Simulation summary

[DFT (r2SCAN)] BaPt2CuZn4 (space group R-3m): unscreened plasma energy of free electrons = 4.35 eV, least unscreened plasma energy over polarisations = 3.00 eV, lowest plasmon = 10.89 eV, plasmonic quality −ε1/ε2 at 633 nm = 0.88, sunlight absorbed by an opaque piece = 31 %, daylight through a 10 nm film = 34 %
[DFT (r2SCAN)] Ca2Pd2Ag (space group Immm): unscreened plasma energy of free electrons = 4.80 eV, least unscreened plasma energy over polarisations = 4.24 eV, lowest plasmon = 7.61 eV, plasmonic quality −ε1/ε2 at 633 nm = 0.14, sunlight absorbed by an opaque piece = 43 %, daylight through a 10 nm film = 38 %
[DFT (r2SCAN)] Ti2RhSi2 (space group P4/mbm): unscreened plasma energy of free electrons = 2.00 eV, least unscreened plasma energy over polarisations = 1.32 eV, lowest plasmon = 19.75 eV, sunlight absorbed by an opaque piece = 47 %, daylight through a 10 nm film = 18 %, width of hyperbolic range = 0.00 eV
[DFT (r2SCAN)] HfCu6Al (space group Pmm2): unscreened plasma energy of free electrons = 4.19 eV, least unscreened plasma energy over polarisations = 3.60 eV, lowest plasmon = 14.06 eV, plasmonic quality −ε1/ε2 at 633 nm = 0.28, sunlight absorbed by an opaque piece = 38 %, daylight through a 10 nm film = 25 %
[r²SCAN+rVV10] BaPtBr5 (space group C2/c): unscreened plasma energy of free electrons = 2.51 eV, least unscreened plasma energy over polarisations = 0.07 eV, lowest plasmon = 2.32 eV, width of clear window above plasmon = 0.35 eV, sunlight absorbed by an opaque piece = 66 %, daylight through a 10 nm film = 84 %
[DFT (r2SCAN)] YSc4Zn5 (space group P4/mmm): unscreened plasma energy of free electrons = 4.09 eV, least unscreened plasma energy over polarisations = 3.32 eV, lowest plasmon = 13.27 eV, sunlight absorbed by an opaque piece = 48 %, daylight through a 10 nm film = 29 %, width of hyperbolic range = 0.00 eV
[DFT (r2SCAN)] Sc2Co3Si (space group R-3m): unscreened plasma energy of free electrons = 3.60 eV, least unscreened plasma energy over polarisations = 3.03 eV, lowest plasmon = 16.51 eV, plasmonic quality −ε1/ε2 at 633 nm = 0.28, sunlight absorbed by an opaque piece = 40 %, daylight through a 10 nm film = 26 %
[DFT (r2SCAN)] Sr5ZnGa4 (space group P4/mmm): unscreened plasma energy of free electrons = 4.86 eV, least unscreened plasma energy over polarisations = 4.09 eV, lowest plasmon = 10.62 eV, plasmonic quality −ε1/ε2 at 633 nm = 0.81, sunlight absorbed by an opaque piece = 32 %, daylight through a 10 nm film = 38 %
[r²SCAN+rVV10] Ba3Ge2Bi2 (space group Immm): unscreened plasma energy of free electrons = 2.53 eV, least unscreened plasma energy over polarisations = 1.54 eV, lowest plasmon = 10.32 eV, sunlight absorbed by an opaque piece = 59 %, daylight through a 10 nm film = 44 %, width of hyperbolic range = 0.16 eV
[DFT (r2SCAN)] Sr2Ni2Ir (space group C2/c): unscreened plasma energy of free electrons = 2.68 eV, least unscreened plasma energy over polarisations = 2.22 eV, lowest plasmon = 8.54 eV, sunlight absorbed by an opaque piece = 49 %, daylight through a 10 nm film = 33 %, width of hyperbolic range = 0.00 eV
[DFT (r2SCAN)] ScNiRhCu (space group Pmmm): unscreened plasma energy of free electrons = 4.27 eV, least unscreened plasma energy over polarisations = 3.78 eV, lowest plasmon = 11.97 eV, sunlight absorbed by an opaque piece = 42 %, daylight through a 10 nm film = 12 %, width of hyperbolic range = 0.00 eV
[DFT (r2SCAN)] Zr5Pd9P7 (space group Amm2): unscreened plasma energy of free electrons = 1.44 eV, least unscreened plasma energy over polarisations = 1.10 eV, lowest plasmon = 19.03 eV, sunlight absorbed by an opaque piece = 49 %, daylight through a 10 nm film = 27 %, width of hyperbolic range = 0.00 eV
[DFT (r2SCAN)] VMo11 (space group Immm): unscreened plasma energy of free electrons = 7.27 eV, least unscreened plasma energy over polarisations = 6.98 eV, lowest plasmon = 11.17 eV, plasmonic quality −ε1/ε2 at 633 nm = 0.02, sunlight absorbed by an opaque piece = 34 %, daylight through a 10 nm film = 14 %
[r²SCAN+rVV10] Nb2WSe6 (space group C2/m): unscreened plasma energy of free electrons = 1.69 eV, least unscreened plasma energy over polarisations = 0.93 eV, lowest plasmon = 21.05 eV, sunlight absorbed by an opaque piece = 61 %, daylight through a 10 nm film = 34 %, width of hyperbolic range = 0.00 eV
[DFT (r2SCAN)] Ti2CrIn (space group P4/mmm): unscreened plasma energy of free electrons = 2.96 eV, least unscreened plasma energy over polarisations = 1.40 eV, lowest plasmon = 14.44 eV, sunlight absorbed by an opaque piece = 46 %, daylight through a 10 nm film = 16 %, width of hyperbolic range = 0.00 eV
[DFT (r2SCAN)] BaPdCuSi (space group R3m): unscreened plasma energy of free electrons = 5.04 eV, least unscreened plasma energy over polarisations = 1.34 eV, lowest plasmon = 10.92 eV, plasmonic quality −ε1/ε2 at 633 nm = 0.27, sunlight absorbed by an opaque piece = 41 %, daylight through a 10 nm film = 42 %
[DFT (r2SCAN)] BaCu5Au7 (space group Imm2): unscreened plasma energy of free electrons = 4.33 eV, least unscreened plasma energy over polarisations = 3.67 eV, plasmonic quality −ε1/ε2 at 633 nm = 0.68, sunlight absorbed by an opaque piece = 32 %, daylight through a 10 nm film = 32 %, width of hyperbolic range = 0.00 eV
[DFT (r2SCAN)] ZrNi2Cu (space group Pmmn): unscreened plasma energy of free electrons = 4.24 eV, least unscreened plasma energy over polarisations = 3.02 eV, lowest plasmon = 14.73 eV, sunlight absorbed by an opaque piece = 42 %, daylight through a 10 nm film = 19 %, width of hyperbolic range = 0.00 eV
[DFT (r2SCAN)] Ca2Rh2Sn (space group Immm): unscreened plasma energy of free electrons = 4.60 eV, least unscreened plasma energy over polarisations = 3.27 eV, lowest plasmon = 11.16 eV, sunlight absorbed by an opaque piece = 45 %, daylight through a 10 nm film = 34 %, width of hyperbolic range = 0.00 eV
[DFT (r2SCAN)] Mg5GaAl2 (space group Cmcm): unscreened plasma energy of free electrons = 6.48 eV, least unscreened plasma energy over polarisations = 5.94 eV, lowest plasmon = 12.55 eV, plasmonic quality −ε1/ε2 at 633 nm = 2.1, sunlight absorbed by an opaque piece = 12 %, daylight through a 10 nm film = 16 %
[DFT (r2SCAN)] YbNi2Si2 (space group I4/mmm): unscreened plasma energy of free electrons = 4.03 eV, least unscreened plasma energy over polarisations = 3.60 eV, plasmonic quality −ε1/ε2 at 633 nm = 0.59, sunlight absorbed by an opaque piece = 38 %, daylight through a 10 nm film = 44 %, mean interband ε2 from 800 to 2500 nm = 37
[DFT (r2SCAN)] L12 Fe3Al (space group Pm-3m): unscreened plasma energy of free electrons = 3.80 eV, lowest plasmon = 7.73 eV, plasmonic quality −ε1/ε2 at 633 nm = 0.57, sunlight absorbed by an opaque piece = 36 %, daylight through a 10 nm film = 21 %, mean interband ε2 from 800 to 2500 nm = 47
[DFT (r2SCAN)] ScMgPd4Ga2 (space group P4/mmm): unscreened plasma energy of free electrons = 6.22 eV, least unscreened plasma energy over polarisations = 5.53 eV, lowest plasmon = 12.89 eV, plasmonic quality −ε1/ε2 at 633 nm = 0.11, sunlight absorbed by an opaque piece = 38 %, daylight through a 10 nm film = 40 %
[DFT (r2SCAN)] MgHf4S8 (space group C2/m): unscreened plasma energy of free electrons = 3.25 eV, least unscreened plasma energy over polarisations = 0.75 eV, lowest plasmon = 1.52 eV, width of clear window above plasmon = 1.09 eV, sunlight absorbed by an opaque piece = 65 %, daylight through a 10 nm film = 86 %